Formula; Symmetry; System; Method; Remark; Result
Pt2Pd2GeSi3; Pm; -; GGA-PBE; -; DOS near EF (about ±0.2 eV) 0.256 states/eV per atom
CoNiSi2; Pmn21; -; PW91; -; DOS near EF (about ±0.2 eV) 0.339 states/eV per atom
Sc2Ru3Cu3C2; #99; -; WC; -; DOS near EF (about ±0.2 eV) 0.427 states/eV per atom
CsCu4As3; P4/mmm; -; GGA-PBE; -; DOS near EF (about ±0.2 eV) 0.512 states/eV per atom
Bi-IV; -; +0.5% biaxial strain in the (001) plane; GGA-PBE; -; "DOS near EF (about ±0.2 eV) 0.544 states/eV per atom; strain energy per atom 0.240 meV atom⁻¹; half-trace of the in-plane stress tensor (compression negative) 0.340 GPa"
HfVO4; #115; -; DFT-LDA; -; "DOS near EF (about ±0.2 eV) 0.314 states/eV per atom; spin polarization ratio near the Fermi energy 96.97 %; max. atomic spin moment ms 0.817 μB"
TmMg; #221; -; PBE+D3+U; doubtful: the average over energy may be far from the value at the Fermi level itself, and can even change the other way; "DOS near EF (about ±0.2 eV) 4.061 states/eV per atom; average band velocity magnitude at EF 0.944 10⁵ m/s; spin polarization ratio near the Fermi energy -78.63 %"
CuInO2; #99; -; GGA-PBEsol; -; "DOS near EF (about ±0.2 eV) 0.368 states/eV per atom; average band velocity magnitude at EF 4.912 10⁵ m/s"